First-principles data

* monoclinic HfO2 (P21/c), Rh on Hf's site, charge +2, spin 3/2, about C1 symmetry, nucleus: Hf with 7 O at 2.02 to 2.27 Å, 3.88 Å from the atom with the most spin: hybrid DFT (HSE06) (remark: a lower, rearranged state exists) atomic spin population (Voronoi partitioning) -0.010 electrons, Np↑ − Np↓ in the atom's PAW sphere -0.001 electrons, d-orbital spin population in the atom's PAW sphere -0.009 electrons
* 3C-silicon carbide, hydrogen in an interstitial position adjacent to a phosphorus-on-silicon substitution, 3C polytype, charge +1, spin 1/2, about C3v symmetry, nucleus: Si with 4 C at 1.86 to 1.92 Å, 2.66 Å from the atom with the most spin, mean of 3 alike: r2SCAN on HSE06 geometries (remark: this charge is never the stable one) atomic spin population (Voronoi partitioning) 0.030 electrons